Computed values

compound	system	functional	remark	result
cubic HfO2(111)/cubic GaN(110)	-	r2SCAN+rVV10	-	W_sep 2.12 J m-2; shortest nearest-neighbor distance across the interface 1.87 Å; interfacial dipole -0.01 eV
I4/mcm Mo5Ge3(100) on I-42m Zr3GeO8(001)	-	r2SCAN+rVV10 with HSE06 band edges	this method failed a lab check: a barrier's change between two metals on one substrate	electron barrier height 1.28 eV; hole barrier height 4.44 eV
TbMg(100) on top of CuRhO2(01-12)	-	r2SCAN+rVV10 with HSE06 band edges	this method failed a lab check: a barrier's change between two metals on one substrate; 4f levels left out	electron barrier height 0.83 eV; hole barrier height 1.46 eV
MoSi2 deposited on InAlP2(001)	-	DFT-r2SCAN	-	interface energy 1.76 J m-2
Nb5Si3 deposited on Si(100), with F segregation	-	r2SCAN with HSE06 band edges	this method failed its lab check	electron barrier height 0.40 eV; hole barrier height 0.72 eV
Mo3Ge(100) on top of AuI(001)	-	r2SCAN+rVV10 with HSE06 band edges	this method failed a lab check: a barrier's change between two metals on one substrate	electron barrier height 2.00 eV; hole barrier height 0.10 eV
V3Sn deposited on CdTe(001)	-	DFT-r2SCAN	-	interface energy 0.75 J m-2
Se replacing Ge or Si at the interface between Si0.5Ge0.5 and the Si(110) substrate	incorporated dose: 1.19x10^14 at/cm2	DFT-r2SCAN	the alloy is an ordered stand-in	energy for Ge-site substitution in the second Si0.5Ge0.5 atomic layer with respect to the main interfacial site 0.03 eV; substitutional impurity energy on the germanium site in the bulk region of Si0.5Ge0.5, referenced to the principal interface site 0.00 eV